| compound | space group | functional | remark | result |
|---|---|---|---|---|
| Sn₃IrBa | I4mm, no. 107 | DFT (r2SCAN) | - | mean Bader basin volume (Ba) 26.7 Å³; mean Bader basin volume (Ir) 27.6 Å³; mean Bader basin volume (Sn) 26.4 Å³ |
| CuTl₂LiSe₂ | Ibam, no. 72 | r2SCAN+rVV10 | - | nearest neighbours (Cu–Se) 2.51 Å; nearest neighbours (Li–Se) 2.54 Å; nearest neighbours (Tl–Se) 3.16 Å |
| BiK₃O₃ | I-43m, no. 217 | DFT (r2SCAN) | - | bulk over shear modulus 1.84; longitudinal sound speed 3.52 km/s; transverse sound speed 1.98 km/s; mean sound speed 2.20 km/s; Debye temperature 234 K; minimum lattice thermal conductivity 0.53 W/(m K) |
| TiMnCu₂S₄ | I-42m, no. 121 | DFT (r2SCAN) | - | bulk modulus 78 GPa |
| Ca3Cr3(PO4)4 | P-1 | r2SCAN+U | - | net moment 0.15 μB per atom |
| LaGaSi | P3m1 | DFT (r2SCAN) | metallic, and in good metals electrons carry most of the heat | bulk over shear modulus 1.31; longitudinal sound speed 5.08 km/s; transverse sound speed 3.13 km/s; mean sound speed 3.45 km/s; Debye temperature 363 K; minimum lattice thermal conductivity 0.79 W/(m K) |
| Cs₂SnI₆O₁₈ | R-3, no. 148 | DFT (r2SCAN) | - | volume 17.5 Å³ per atom |
| CuRh₄Sc₃ | R-3m, no. 166 | DFT (r2SCAN) | - | shear modulus 52.5 GPa; Young's modulus 142 GPa; Poisson ratio 0.35; density 8.21 g/cm³; hydrostatic bulk modulus 158 GPa; universal anisotropy index 0.45 |
| CdPt₄LiP | P4/mmm, no. 123 | DFT (r2SCAN) | - | states at Fermi level with spin-orbit coupling 0.29 per eV per atom |
| LaAlSe2 | Pm | DFT (r2SCAN) | - | shear modulus 39.0 GPa; Young's modulus 96.6 GPa; Poisson ratio 0.24; density 5.38 g/cm³; hydrostatic bulk modulus 60.9 GPa; universal anisotropy index 0.27 |
| Cu₃Y₃Sb₄ | I-43d, no. 220 | DFT (r2SCAN) | - | gap slope with pressure 0.6 meV/GPa; theoretical gap slope with log volume -0.05 eV; theoretical least direct gap slope with log volume -0.67 eV; hydrostatic bulk modulus 82.2 GPa |
| CH₃LaO₇S | P4₃, no. 78 | r2SCAN+rVV10 | - | mean Bader charge (La) 2.36 e; mean Bader charge (H) 0.46 e; mean Bader charge (C) 1.69 e; mean Bader charge (S) 4.11 e; mean Bader charge (O) -1.36 e |
| CrSO₄·3H₂O | Cc, no. 9 | r2SCAN+U | - | net moment 0.00 μB per atom |
| SnRhRuMg | F-43m, no. 216 | DFT (r2SCAN) | - | colour CIELAB (L*) 75; colour CIELAB (a*) -3; colour CIELAB (b*) 5; colour CIELAB (C*) 6 |
| Nb₂Mg₂O₇ | P-1, no. 2 | DFT (r2SCAN) | - | bulk over shear modulus 2.00; longitudinal sound speed 5.84 km/s; transverse sound speed 3.20 km/s; mean sound speed 3.57 km/s; Debye temperature 456 K; minimum lattice thermal conductivity 1.3 W/(m K) |
| pentanickel tetraphosphide | P6₃mc, no. 186 | DFT (r2SCAN) | - | shear modulus 86.5 GPa; Young's modulus 225 GPa; Poisson ratio 0.30; density 6.46 g/cm³; hydrostatic bulk modulus 186 GPa; universal anisotropy index 0.09 |
| GaZn₂Ca₂ | C2/c, no. 15 | DFT (r2SCAN) | - | states at the Fermi level per eV per atom of its element (Ca 3d) 0.37; states at the Fermi level per eV per atom of its element (Zn 3d) 0.006; states at the Fermi level per eV per atom of its element (Ga 4s) 0.026; states at the Fermi level per eV per atom of its element (Ga 4p) 0.36 |
| BeFrCl₃ | C2/m, no. 12 | r2SCAN+rVV10 shifted to the HSE06 gap | - | refractive index at long wavelengths 1.67; electronic permittivity 2.79; refractive index at 589 nm 1.69; birefringence at long wavelengths 0.018; birefringence at 589 nm 0.019; Abbe number 55 |
| AgLaSb | P6₃/mmc, no. 194 | r2SCAN+rVV10 | - | states at Fermi level with spin-orbit coupling 0.08 per eV per atom |
| Nb₄Ca₃O₁₂F₂ | R-3m, no. 166 | r2SCAN shifted to the HSE06 gap | - | refractive index at 589 nm (across c) 2.18; refractive index at 589 nm (along c) 2.09 |
| Ba(PF6)Cl | R3m | DFT (r2SCAN) | - | mean Bader charge (Ba) 1.73 e; mean Bader charge (P) 4.00 e; mean Bader charge (Cl) -0.79 e; mean Bader charge (F) -0.82 e |
| Sn₂Pt₃Ge₂ | C2/m, no. 12 | DFT (r2SCAN) | - | interband ε2 (3 eV) 12; interband ε2 (5 eV) 7.9 |
| Mg2NbNi3Sb3 | Cc | DFT (r2SCAN) | - | hole mass (at 4° from [101]) 0.55 m_e; hole mass (along b) 0.77 m_e; hole mass (at 4° from [10−1]) 1.3 m_e |
| ordered Au₃In₀.₇₅Ga₀.₂₅ | P4/mmm, no. 123 | DFT (r2SCAN) | - | states at Fermi level with spin-orbit coupling 0.34 per eV per atom |
| InAuAg₂ | F-43m, no. 216 | DFT (r2SCAN) | - | interband ε2 (3 eV) 10; interband ε2 (5 eV) 3.3 |
| ZrSc₃S₄ | P2/c, no. 13 | DFT (r2SCAN) | - | mean Bader charge (Sc) 1.63 e; mean Bader charge (Zr) 1.63 e; mean Bader charge (S) -1.63 e |
| Au₃Rh₂Hf₃ | P-62m, no. 189 | DFT (r2SCAN) | - | plasma frequency 3.38 eV; rms Fermi velocity 3.80 ×10⁵ m/s; resistivity times mean free path 17.6 ×10⁻¹⁶ Ω m²; lowest plasma frequency 3.06 eV; highest plasma frequency 3.94 eV; resistivity times mean free path along best axis 13.9 ×10⁻¹⁶ Ω m² |
| rhenium hexachloride | R-3, no. 148 | r2SCAN+rVV10 | - | magnetisation 0.070 T; spin polarisation at Fermi level 100 % |
| CaIn | Cmmm | DFT (r2SCAN) | - | mean Bader charge (Ca) 1.30 e; mean Bader charge (In) -1.30 e |
| VSrF₄ | C2/c, no. 15 | r2SCAN+U | - | bulk modulus 70 GPa |
| Cu₂Pd₉Co | P4/mmm, no. 123 | DFT (r2SCAN) | - | mean Bader charge (Co) 0.63 e; mean Bader charge (Pd) -0.14 e; mean Bader charge (Cu) 0.31 e |
| IrY₃Ca | P2₁/m, no. 11 | DFT (r2SCAN) | - | states at Fermi level with spin-orbit coupling 0.85 per eV per atom; cohesive energy with spin-orbit coupling 4.57 eV/atom |